DFT results

| Formula | Space group | Case | Method | Result |
|---|---|---|---|---|
| orthorhombic WVO4 | No. 65 | -2.4% [100] uniaxial strain | DFT-PBE | longest distance from V to its first shell of neighbours 2.001 Å; mean transverse strain 0.599 % |
| orthorhombic VNbO4 | No. 65 | at 4 GPa | DFT-PBEsol | longest distance from V to its first shell of neighbours 1.954 Å; change in volume -1.674 % |